First-principles data

We ran DFT (r2SCAN) on orthorhombic SrCuV$_2$O$_7$ (No. 62) and found that its formation energy per atom is -2.45 eV per atom.

We ran DFT (r2SCAN) on orthorhombic ZrCoB$_4$ (No. 55) and found that its formation energy per atom is -0.64 eV per atom.

When tetragonal MnAu$_3$ (No. 123) is calculated with DFT (r2SCAN), the formation energy per atom is -0.21 eV per atom.

When La2NiIr3Ga4 (P-4m2) is calculated with DFT (r2SCAN), the formation energy per atom is -0.75 eV per atom.

When VCoGa5 (P4/mmm) is calculated with DFT (r2SCAN), the formation energy per atom is -0.17 eV per atom.

When Ta4NbRu (P4/mmm) is calculated with DFT (r2SCAN), the formation energy per atom is -0.21 eV per atom.

We ran DFT (r2SCAN) on triclinic RhSnF$_6$ (No. 2) and found that its formation energy per atom is -2.19 eV per atom.

When tetragonal NbPt$_{14}$Zn (No. 123) is calculated with DFT (r2SCAN), the formation energy per atom is -0.29 eV per atom.